crystal	symmetry	case	theory	remark	core-level Ge 2p binding-energy shift (relative to the perfect crystal) [eV]
α-quartz GeO2	P3121	interstitial H next to interstitial H, charge 0, atom: Ge with 4 O at 1.74 to 1.75 Å, 3.4 Å from the defect	PBEsol ΔSCF on r2SCAN geometries	such values missed their lab check	-0.04